Calculated properties

(100) face of TiN with no adsorbed species, recoil ejection of N from the surface, single trajectory, topmost N bonded to 5 Ti atoms of the slab and given 9.635 eV of kinetic energy along the outward normal, 0.71 nm² supercell, T = 0 K; r2SCAN molecular dynamics; magnetisation integrated within the N's atomic spheres at t = 62.61 fs: 1.78 μ_B